DFT results

Q: What does PBE+D4 give for the (110) surface of zinc-blende ZnSe (F-43m) (4.0 Å film)?
A: The valence band maximum below the vacuum level is 5.73 eV.
As measured, it has an ionisation energy of 6.82 eV ((110) face, photothreshold).

Task: estimate the PBE+D3(BJ) result for Si at the As position (site 3 of 3) in a sheet of ordered GeAs0.5P0.5 (x_Si = 11.1%) (remark: doubtful).
Answer: valence band maximum below the vacuum level 5.26 eV

Task: estimate the HSE06@PBE result for the (11-20) surface of Cd2HgS2Se (P3m1) (6.4 Å film).
Answer: valence band maximum below the vacuum level 6.34 eV

Task: estimate the DFT (PBE) result for the (11-20) surface of rhombohedral RbLaO2 (R-3m) (3.8 Å thick).
Answer: valence band maximum below the vacuum level 3.35 eV